Computed values

Al(NMe2)3 adsorbed on β-Si3N4(0001) with 6.0 NH2 and 6.0 NH per nm², coverage 0.67 per nm², intact by r2SCAN+rVV10 → shortest bond length between an Al atom of the adsorbate and an N atom of the surface 2.00 Å, length of the shortest N-H···N H-bond, measured from the surface H atom to the acceptor 2.24 Å, largest-magnitude change in Al-N bond length on adsorption (signed) 0.070 Å, largest-magnitude change in C-N bond length on adsorption (signed) -0.016 Å, largest-magnitude change in C-H bond length on adsorption (signed) 0.013 Å
rock-salt MgO, sodium-boron pair (NaMg–BMg), charge 0, Cs symmetry, local vibrational mode: the 2nd highest of 4 by PBEsol at r2SCAN's lattice (remark: its lab check passed, but had no case like this) → harmonic frequency ω 1084 cm-1
amorphous phase of In-Ga-Zn-O with 3:1:2 cation stoichiometry, In atom (neighbours O at 2.08, 2.09, 2.12, 2.19 and 2.33 Å; nearest metal Ga at 3.15 Å; 2.22 Å from the defect) at an O vacancy (charge +1; the missing O was bonded to 4 In; nearest metals In at 1.9 Å, In at 2.2 Å, In at 2.3 Å, In at 2.4 Å and Ga at 3.4 Å) by LAK on r2SCAN geometries (remark: a learned potential made the glass; it may ionize in a larger cell) → s-projected atomic spin population (PAW sphere) 0.002 electrons, l = 1 projected spin population in the atom's PAW augmentation sphere -0.001 electrons, nd↑ − nd↓ in the atom's PAW sphere 0.002 electrons
bare TiN(100) surface, reaction SiMe3Cl → C3H8ClSi* + H* (by C-H scission, with the H going to the surface's N; SiMe3Cl = chlorotrimethylsilane), 1.16 nm² of surface per supercell by rev-vdW-DF2//r2SCAN+rVV10 (remark: not checked against measurements; its electronic state is in doubt) → energy change of reaction from isolated reactants to adsorbed products 0.26 eV
CH3N(CH2)CH2CH2N(CH3)CH3 adsorbed on Al/Co-terminated CoAl(110) by RPBE//rev-vdW-DF2 (remark: the same calculation in rev-vdW-DF2 missed its lab check) → formation energy taking CH4(g), NH3(g) and H2(g) as reference states 7.82 eV
gas-phase reaction Zn(iPr)2 → ZnH(iPr) + propene by transition-state theory on ωB97M(2)//PBE0-D3(BJ) (remark: not checked against measurements) → log10 k∞ (s⁻¹) at 200 °C -7.8, log10 k∞ (s⁻¹) at 300 °C -4.1, log10 k∞ (s⁻¹) at 400 °C -1.5
oxygen vacancy in amorphous mixed Ga–Zn oxide, metal ratio Ga:Zn = 2:1, model 2 (168 atoms/cell), Fermi level at EC, reservoir ½O2 by HISS (remark: a learned potential made the glass; not checked against measurements) → formation energy of the most stable site plus percolation barrier for migration, charge +2 6.40 eV
Na–Ca pair (neutral atoms, isolated), lowest potential curve found, separated-atom asymptote set to zero by scalar-relativistic PBE0 (remark: not checked against measurements) → two-body interaction energy at 2.6 Å separation 0.659 eV, two-body interaction energy at 2.8 Å separation 0.240 eV, two-body interaction energy at 3 Å separation -0.029 eV, two-body interaction energy at 3.25 Å separation -0.213 eV
amorphous phase of In-Ga-Zn-O with 2:2:1 cation stoichiometry, O atom (bonded to 2 In and 1 Ga; 3.92 Å from the defect) at interstitial H (charge +1; as a hydroxyl; nearest metals Zn at 2.3 Å, In at 2.5 Å, Zn at 2.6 Å, In at 2.6 Å and In at 2.8 Å) by r2SCAN (remark: not checked against measurements; a learned potential made the glass; without the cell's charged background, about 0.2 eV higher per unit of positive charge; with the core hole its sign may differ) → O 1s binding energy shift in the initial-state approximation, relative to the O mean in the pristine film 0.10 eV, initial-state O 1s core-level shift (CLS) from the same atom's binding energy in the pristine structure 0.14 eV
W (space group Im-3m, no. 229), isotropic in-plane tensile strain, (100) orientation, out-of-plane lattice spacing optimized by r2SCAN → change in volume when biaxially strained by 9.5% 11.3 %, change in volume when biaxially strained by 10% 10.7 %
w-GaN:Lu with Lu at 16.7% of cation sites, (0001) thin film under -1% biaxial strain, one quasirandom Ga40Lu8N48 supercell, monodomain state by PBEsol (remark: the same calculation in r2SCAN+rVV10 missed its lab check) → d33,f (clamped film, out-of-plane) 3.26 pm/V
GaInO4Zn (space group R3m, no. 160), potassium substituting for indium (KIn) by r2SCAN → nearest-neighbour distance dNN of K (neighbour: O), charge -1 2.44 Å, displacement of K from the lattice site in charge state -1 0.21 Å, nearest-neighbour distance dNN of K (neighbour: O), charge -2 2.49 Å, displacement of K from the lattice site in charge state -2 0.05 Å